Crystal & Symmetry & System & Method & Remark & ⁴⁷Ti anisotropic hyperfine coupling b (A∥ = a + 2b) [MHz] \\
\hline
MgO & Fm-3m & Ga on Mg's site next to Ti on Mg's site, charge 0, spin 1/2, about C2v symmetry, nucleus: Ti with 6 O at 2.05 to 2.34 Å, part of the defect and with the most spin & DD-PBE0 on HSE06 geometries & transition-metal guests' couplings missed their lab check; this charge is never the stable one; the orbital term is left out, and may be large & 15.6 \\
rutile TiO2 & P42/mnm & Ta on Ti's site, charge 0, spin 1/2, about C2v symmetry, nucleus: Ti with 6 O at 2.00 to 2.03 Å, with the most spin & r2SCAN on HSE06 geometries & hardly checked against measurements for such a metal; the defect's images may have set the spin's place; the orbital term is left out, and may be large; in a test radical the isotropic part was over 25% off the all-electron value & 8.01 \\
monoclinic zirconia & P21/c & Ti_Zr–N_O, charge +2, spin 1/2, on the O site with 3 Zr at a mean 2.09 Å, about C1 symmetry, nucleus: Ti with 6 O at 1.92 to 2.28 Å and 1 N at 2.02 Å, part of the defect, 2.02 Å from the atom with the most spin & hybrid DFT (HSE06) & transition-metal guests' couplings missed their lab check; the orbital term is left out, and may be large & -0.48 \\
4H-silicon carbide & - & Ti_Si–Cl_C, 4H polytype, charge 0, spin 1/2, on the quasi-cubic site of C and the quasi-cubic site of Si, about Cs symmetry, nucleus: Ti with 4 C at 1.96 to 2.39 Å, 1 Cl at 2.41 Å and 1 Si at 2.64 Å, part of the defect and with the most spin & PBEsol on HSE06 geometries & transition-metal guests' couplings missed their lab check; the ground state is unsure; the orbital term is left out, and may be large & 8.94 \\